Calculated properties

| compound | symmetry | functional | K_0 [GPa] |
|---|---|---|---|
| Ga2PAs | C2, No. 5 | PET-OMAD-S (machine-learned potential) | 71 |
| W3Ag3Ta2 | R-3m, No. 166 | EAM (force field) | 248 |
| Au8NaK3 | P3m1, No. 156 | PET-MAD-S 1.6 (machine-learned potential) | 63 |
| SnPb4MgSe4S2 | P2/m, No. 10 | PET-OMAD-S (machine-learned potential) | 52 |
| MnFe5 | C2/m | MEAM (force field) | 162 |
| Al3BiO6 | R3 | PBEsol | 187 |
| Pd4CoFe | Cm, No. 8 | SevenNet-0 (machine-learned potential) | 152 |
| SnBeP2 | I-42d, No. 122 | r2SCAN+D3(BJ) | 82 |